Calculated properties

manganese diffusion in bulk face-centered cubic iridium was studied in RPBE (remark: the same calculation in r2SCAN missed its lab check), where its substitutional Mn energy relative to the most stable Mn site there equals 0.00 eV and its relative energy of the substitutional Mn–vacancy pair on Ir sites, referenced to the most stable Mn state there equals 1.56 eV. Within r²SCAN, Mn diffusion along the (11-22)[1-100] symmetric tilt grain boundary in hcp Ru (remark: this method missed its lab check) is found to have a substitutional Mn energy relative to the most stable Mn site there of 0.00 eV, a relative energy of the substitutional Mn–vacancy pair on Ru sites, referenced to the most stable Mn state there of 2.20 eV and an energy difference between the Mn interstitial or interstitialcy and the most stable state of Mn there of 3.14 eV.